Q: What does r2SCAN+rVV10 give for triclinic ZnGaSi₂P₄ in P1?
A: The formation energy is -0.35 eV per atom.

Q: What does r2SCAN give for orthorhombic Ba₂HgSb₂ in Ibam?
A: The formation energy is -1.02 eV per atom.

Q: What does r2SCAN+rVV10 give for NbCrP3 in Pmc21?
A: The formation energy is -0.58 eV per atom.

Q: What does r2SCAN give for orthorhombic Cu₄AlB in Aem2 (no spin)?
A: The formation energy is 0.12 eV per atom.

Task: estimate the r2SCAN result for orthorhombic MoCo₃Ni₃ in Imm2.
Answer: formation energy 0.04 eV per atom

Task: estimate the r2SCAN+rVV10 result for monoclinic Ga₂Te₃ in C2/m (no spin).
Answer: formation energy -0.34 eV per atom
Experimentally, Ga2Te3 (F-43m) has a formation enthalpy of -193 kJ/mol, or -0.40006 eV/atom (298 K, calorimetry).

Q: What does r2SCAN give for monoclinic Sr₂Mo₂O₅ in C2/c?
A: The formation energy is -2.46 eV per atom.

Q: What does r2SCAN+rVV10 give for rhombohedral Bi₃SbTe₆ in R3̄m?
A: The formation energy is -0.23 eV per atom.